DFT results

Q: What does HISS give for the H–Zr complex (Hᵢ–Zr_Hf) in baddeleyite-type HfO₂ (M_tot = 0 μ_B at q = +1, M_tot = 1 μ_B at q = 0) (remark: one charge is never the lowest (negative U); the host also self-traps holes; such values missed their lab check)?
A: The emission width at 0 K (hole capture at charge 0) is 0.56 eV.